WRhIr in P2$_{1}$/m; DFT (r2SCAN); magnitude of C$_{Q}$(Ir) 121 MHz; frequency of the uppermost Ir NQR line 66.7 MHz
Ba$_{4}$La$_{3}$F$_{17}$ in P1, Y substitutional on Ba (Y$_\text{Ba}$), lattice site 1a (0.43 0.84 0.7), growth environment most favourable for its incorporation; r²SCAN with HSE06 band edges; charge-state 0 formation energy (E$_{F}$ at the VB maximum) 1.26 eV
MgBeSn2As4 in I-4; r²SCAN+rVV10; one-dimensional rms displacement of Mg atoms at 298 K 0.110 Å; one-dimensional rms displacement of Be atoms at 298 K 0.108 Å; one-dimensional rms displacement of Sn atoms at 298 K 0.096 Å; one-dimensional rms displacement of As atoms at 298 K 0.096 Å
Sr$_{3}$CuIrO$_{6}$ in C2/c, iridium-193 Mössbauer spectra; DFT (r2SCAN); Ir quadrupole splitting -4.68 mm/s; main component V$_{zz}$ of the EFG tensor at Ir -28.9 ×10²¹ V/m²; Ir quadrupolar asymmetry parameter η$_{Q}$ 0.55